Ir7Rh3 (C2/m), (010) surface, 3.8 Å film | r2SCAN+SOC | electron work function 5.51 eV
ReTa$_{2}$S$_{5}$Se (Cm, #8), two-dimensional crystal, layer count 2 | rVV10 (remark: doubtful) | electron work function 6.03 eV
SnCu$_{2}$Br$_{6}$, neutral tin-on-copper antisite in a sheet, 36 atoms per supercell | DFT-r2SCAN (remark: doubtful) | electron work function 5.35 eV
AgPt, film, in (110) orientation,, ~8 Å thick ({100} of the parent cubic lattice) | DFT-HSE06 | electron work function 4.84 eV